Calculations on [In(C<sub>6</sub>H<sub>5</sub>O)(H<sub>2</sub>O)<sub>5</sub>]²⁺ in aqueous solution (octahedral, singlet, ligand bound by 1 phenolic O; ligand, in any protonation state: phenolate) with B3LYP-D4/C-PCM with no outer waters yield a bond length from In to the ligand's phenolic O of 2.066 Å, a shortest In–OH2 bond length of 2.216 angstrom and a longest In–water bond distance of 2.244 angstrom.